DFT results

[r2SCAN+rVV10] 3-atom Rh cluster on bare C54-TiSi2(001), lowest form found, including any reaction with the surface (remark: may include a change of the surface itself; it reacts with the surface, and a lower structure may well be missing; the thin slab distorts; the surface is metastable, as it has a lower form): net Bader charge on the cluster = -4.44 e, adhesion energy against the free cluster frozen in this shape (positive if bound) = 20.23 eV